Calculated properties

Within one-shot HSE06 on r2SCAN+rVV10 orbitals and geometries, a freestanding (-111)-oriented monoclinic Hf0.5Zr0.5O2 (P21/c) thin film with a thickness of 5 cation layers (Hf and Zr in alternate planes, at -1.5% biaxial strain, bare) (remark: not checked against measurements) is found to have a γ_surf (mean of both faces, relative to the equally strained crystal) of 1.02 J/m^2, a ΔE vs. unstrained bulk m-phase (P21/c) of 295.8 meV per cation and an energy of the bulk counterpart under the same strain above the strain-free bulk P21/c phase of 24.2 meV per cation.
Within r2SCAN+rVV10, a freestanding (110)-oriented monoclinic ZrO2 (P21/c) thin film with a thickness of 8 cation layers (with 1 × (3 O replaced by 2 N) on each face per 39 Å² cell) (remark: not checked against measurements) is found to have a γ_surf (mean of both faces, relative to the crystal and free NH3 and H2O at 0 K) of 3.79 J/m^2, a total energy referenced to the monoclinic (P21/c) bulk crystal and isolated NH3 and H2O at T = 0 K of 1140.3 meV per cation, a ΔE_rxn for the bare film reacting with NH3 to release H2O, per 3 O exchanged for 2 N (negative = exothermic) of 5.006 eV, a magnitude of the vacuum-level offset between the two faces of 0.01 eV and an ionization energy shift with respect to the bare film (referenced to the bulk band edge, average of both faces) of -0.19 eV.
a freestanding (010)-oriented monoclinic HfO2 (P21/c) thin film with a thickness of 6 cation layers (bare) was studied in one-shot HSE06 on r2SCAN+rVV10 orbitals and geometries (remark: not checked against measurements), where its γ_surf (mean of both faces) equals 1.43 J/m^2 and its energy measured from that of the bulk P21/c monoclinic structure equals 392.7 meV per cation.